## low-density non-crystalline InGaZnO<sub>4</sub> (mass density 4.75 g/cm³), O atom (bonded to 1 In and 2 Ga; 2.81 Å from the defect) at interstitial H (charge +1; as a hydroxyl; nearest metals Zn at 2.6 Å, In at 2.6 Å, In at 2.7 Å, Ga at 3.3 Å and Ga at 3.6 Å)
r2SCAN results
remark: such values missed their lab check; a learned potential made the glass; includes a lasting rearrangement of the glass
¹⁷O quadrupole coupling C_Q (eQV_zz/h): 4.91 MHz
η<sub>Q</sub>: 0.50